Calculated properties

Experiment gives AgCl (Fm-3m) a longitudinal speed of sound of 3.114 km/s (rock salt, 295 K, Hill average of single-crystal elastic constants, ultrasonic pulse), a transverse speed of sound of 1.206 km/s (rock salt, 300 K, Hill average of single-crystal constants, ultrasonic pulse) and a Debye temperature of 180 K (calorimetric, fit at T near theta/2). When rock-salt AgCl (Fm-3m) is calculated with r2SCAN, the bulk-to-shear modulus ratio is 6.03, the speed of sound (longitudinal) is 3.32 km s⁻¹, the transverse sound velocity is 1.22 km s⁻¹, the average elastic wave velocity vm is 1.39 km s⁻¹, the Debye temperature is 149 K and the κph,min is 0.42 W/m-K.
When SrIr2Sb2 (P4/nmm, tetragonal) is calculated with r2SCAN, the E_form is -0.58 eV per atom.
We ran r2SCAN on AgAuSe2 (P21/c, monoclinic) and found that its density of states at the Fermi energy including spin-orbit interaction is 0.22 per eV per atom.
When Mn6Ru6Ga3Ge (R-3m, rhombohedral) is calculated with r2SCAN, the distance between the nearest ruthenium and gallium atoms is 2.56 Å, the shortest Mn–Mn distance is 2.57 Å, the distance between the nearest manganese and ruthenium atoms is 2.57 Å, the distance between the nearest ruthenium and germanium atoms is 2.59 Å and the distance between the nearest manganese and gallium atoms is 2.60 Å.